First-principles data

compound, case, theory, remark, contribution of the gas-phase electronic energy to Δ‡G at T = 25 °C [kJ/mol], "solvation part of ΔG_act (continuum model, T = 25 °C) [kJ/mol]", ZPE correction to the activation free energy at 25 °C [kJ/mol], thermal enthalpy contribution to ΔG‡ at 25 °C [kJ/mol], "ΔG‡ − ΔH‡ at 25 °C (entropic term, −TΔS‡) [kJ/mol]"
reaction of H₃PO₄ with Ga(OH)₂(H₂O)–AsH₂ (model compound for GaAs) that cleaves the Ga–As linkage in aqueous solution, "2 additional explicit waters, etchant concentration 1 mol/L, via initial coordination of the entering group to the metal", ωB97M-V/SMD//B3LYP-D4, "this method missed its lab check; the metal has fewer neighbors than in many solids, so may react far more easily than its film; the metal may hold too few waters; ωB97M-V's barriers on metals are below measured ones", 78.1, 7.6, -16.1, -0.1, 0.5
the aqueous cleavage of the Si-Si bond of Si(SiH3)3-SiH3 (a cluster model of silicon) by HF2⁻, "3 further explicit waters, etchant at 1 mol/L, associative path", ωB97M-V/SMD//B3LYP-D4, this method missed its lab check, 27.5, 48.3, 0.1, 2.2, 52.0
aqueous cleavage of the Si-O bond of Si(CH3)3-OSi(OH)3 (a cluster model of a silylated oxide or low-k film) by F⁻, "1 M etchant, 3 more waters treated explicitly, associative channel", ωB97M-V/SMD//B3LYP-D4, this method missed its lab check, -73.5, 75.2, 19.2, -7.2, 73.9
aqueous cleavage of the Si-N bond of Si(NHSiH3)2F-NHSiH3 (a cluster model of silicon nitride) by NH2OH (by its O), "1 M etchant, 3 more waters treated explicitly, associative channel", ωB97M-V/SMD//B3LYP-D4, this method missed its lab check; ωB97M-V's Si-N barriers are far below those from measured etch rates, 17.3, -13.1, 4.6, -4.9, 66.0
the aqueous cleavage of the Hf-O bond of Hf(OH)3-OHf(OH)3 (a cluster model of HfO2) by Cl⁻, "3 further explicit waters, etchant at 1 mol/L, a path on which the metal first binds the new group", ωB97M-V/SMD//B3LYP-D4, "this method missed its lab check; the metal has fewer neighbors than in many solids, so may react far more easily than its film; the metal may hold too few waters; ωB97M-V's barriers on metals are below measured ones; forms with a further bridge, which can be much lower, were left out", 61.3, -5.0, 4.2, -4.2, 7.9
Si–Si bond scission by HF₂⁻ in water for the silicon model cluster Si(OH)₃–SiH₃, "1 further explicit water, etchant at 1 mol/L, associative path", ωB97M-V/SMD//B3LYP-D4, "this method missed its lab check; with so few waters the separated reactants lie too high, so the etchant seems too reactive", -100.8, 99.0, 5.4, 1.6, 43.1
aqueous cleavage of the Si-N bond of Si(OH)3-NH2 (a cluster model of silicon nitride) by water (helped by NH4⁺), "1 M etchant, 3 more waters treated explicitly, associative channel", ωB97M-V/SMD//B3LYP-D4, this method missed its lab check; ωB97M-V's Si-N barriers are far below those from measured etch rates, -60.2, 34.0, 8.6, -4.1, 59.5
aqueous oxidation of the Ge-Ge bond of GeH3-GeH3 (a cluster model of germanium) by peracetic acid, "concerted oxidation with 3 additional explicit waters, etchant concentration 1 mol L⁻¹", ωB97M-V/SMD//B3LYP-D4, "this method missed its lab check; B3LYP-D4 and ωB97M-V disagree, so the saddle may be misplaced; probably too high, as this functional overestimates saddles with a long O-O bond; ωB97M-V's barriers for Ge and SiGe are far above those from measured etch rates", 110.9, -0.4, -0.3, 2.6, 43.5
the aqueous cleavage of the Si-H bond of Si(AsH2)(SiH3)(OH)-H (a cluster model of silicon with arsenic) by OH⁻, "3 further explicit waters, etchant at 1 mol/L, associative path", ωB97M-V/SMD//B3LYP-D4, this method missed its lab check, 69.5, -11.2, -10.2, -5.0, 14.0
aqueous oxidation of the Si-Si bond of SiH2(OH)-Si(SiH3)2GeH3 (a cluster model of SiGe) by HO2⁻, "stepwise oxidative pathway, 1 M etchant, 3 added explicit waters", ωB97M-V/SMD//B3LYP-D4, this method missed its lab check, 13.6, 8.3, -0.1, -1.5, 4.0
aqueous-phase peracetic acid oxidation of the Ge-Si bond in a GeH(GeH₃)₂-SiH₃ cluster representing SiGe, "concerted oxidation with 3 additional explicit waters, etchant concentration 1 mol L⁻¹", ωB97M-V/SMD//B3LYP-D4, this method missed its lab check; ωB97M-V's barriers for Ge and SiGe are far above those from measured etch rates, 97.0, -41.3, -0.3, -1.1, 56.1
"aqueous cleavage of the In-O bond of In(OH)2(H2O)-OZn(OH)(H2O)2 (a cluster model of an oxide of In, Ga, Zn or Sn, such as IGZO or ITO) by HCl", "1 M pre-complexed etchant, +3 explicit H2O, new metal-ligand bond forms first", ωB97M-V/SMD//B3LYP-D4, "this method missed its lab check; the metal has fewer neighbors than in many solids, so may react far more easily than its film; the metal may hold too few waters; ωB97M-V's barriers on metals are below measured ones; forms with a further bridge, which can be much lower, were left out", 33.7, 2.2, -2.7, 0.6, -3.9
the aqueous cleavage of the Ti-N bond of Ti(NH2)3-NHTi(NH2)3 (a cluster model of a nitrogen-rich nitride of Ti) by water, "3 further explicit waters, in pure water, hydrolysis", ωB97M-V/SMD//B3LYP-D4, "this method missed its lab check; the metal has fewer neighbors than in many solids, so may react far more easily than its film; the metal may hold too few waters; ωB97M-V's barriers on metals are below measured ones; forms with a further bridge, which can be much lower, were left out", 28.9, 4.2, -3.1, -0.8, 3.6
reaction of NH₃ with SiF₃–OSiH₃ (model compound for SiO₂) that cleaves the Si–O linkage in aqueous solution, "1 M etchant, 3 more waters treated explicitly, associative channel", ωB97M-V/SMD//B3LYP-D4, this method missed its lab check, 75.5, 17.3, -12.6, 4.2, -9.1
reaction of HF with SiH₂(OH)–GeH₃ (model compound for SiGe) that cleaves the Si–Ge linkage in aqueous solution, "1 M etchant, 3 more waters treated explicitly, associative channel", ωB97M-V/SMD//B3LYP-D4, this method missed its lab check; ωB97M-V's barriers for Ge and SiGe are far above those from measured etch rates, 64.7, -51.6, 3.7, 2.1, 40.9
"breaking of the Ge-Si bond in a cluster model of SiGe, Ge(SiH₃)₂F-SiH₃, on reaction with HF₂⁻ in the aqueous phase", "3 additional explicit water molecules, 1 M etchant, direct pathway without adduct formation", ωB97M-V/SMD//B3LYP-D4, this method missed its lab check; ωB97M-V's barriers for Ge and SiGe are far above those from measured etch rates, 37.9, 57.3, -2.9, 4.1, 46.8
aqueous cleavage of the B-N bond of B(NH2)(OH)-NHB(NH2)2 (a cluster model of boron nitride) by OH⁻, "1 M etchant, 3 more waters treated explicitly, associative channel", ωB97M-V/SMD//B3LYP-D4, this method missed its lab check, 3.0, 3.8, 14.8, -6.1, 66.9
the aqueous cleavage of the Si-N bond of Si(NH2)3-NHSi(CH3)3 (a cluster model of SiCN) by OH⁻, "3 further explicit waters, etchant at 1 mol/L, associative path", ωB97M-V/SMD//B3LYP-D4, this method missed its lab check; ωB97M-V's Si-N barriers are far below those from measured etch rates, -58.2, 52.1, 16.9, -4.8, 65.5
aqueous oxidation of the Si-Si bond of Si(GeH3)(SiH3)(OH)-SiH3 (a cluster model of SiGe) by HO2⁻, "stepwise oxidative pathway, 1 M etchant, 3 added explicit waters", ωB97M-V/SMD//B3LYP-D4, this method missed its lab check, 5.2, 22.0, 0.8, -3.3, 8.2
"breaking of the Si-O bond in a cluster model of SiO₂, Si(OSiH₃)(OH)₂-OH, on reaction with HF₂⁻ in the aqueous phase", "1 M etchant, 3 more waters treated explicitly, associative channel", ωB97M-V/SMD//B3LYP-D4, this method missed its lab check, -96.9, 74.8, 10.3, -3.6, 61.6
the aqueous cleavage of the Si-N bond of SiF3-N(SiH3)2 (a cluster model of silicon nitride) by H3PO4, "3 further explicit waters, etchant at 1 mol/L, associative path", ωB97M-V/SMD//B3LYP-D4, this method missed its lab check; ωB97M-V's Si-N barriers are far below those from measured etch rates, -49.8, 27.8, 2.3, -4.4, 68.1
the aqueous cleavage of the Si-N bond of Si(NHSiH3)2(OH)-NHSiH3 (a cluster model of silicon nitride) by two HF, "3 further explicit waters, etchant at 1 mol/L, its parts already together, associative path", ωB97M-V/SMD//B3LYP-D4, this method missed its lab check; ωB97M-V's Si-N barriers are far below those from measured etch rates, -26.6, -3.8, 12.7, -0.2, 57.6
aqueous cleavage of the Si-Si bond of SiH(OH)-SiH2 in the ring SiH(OH)(SiH2)3 (a cluster model of amorphous silicon) by water, "3 additional explicit water molecules, pure water, direct pathway without an adduct", ωB97M-V/SMD//B3LYP-D4, this method missed its lab check, 65.7, -45.0, 0.8, 0.2, 41.3
the aqueous cleavage of the Ge-S bond of Ge(OH)3-SGeH3 (a cluster model of sulfur-passivated germanium) by OH⁻, "3 further explicit waters, etchant at 1 mol/L, associative path", ωB97M-V/SMD//B3LYP-D4, this method missed its lab check, 27.9, 12.4, -2.4, -2.8, 7.4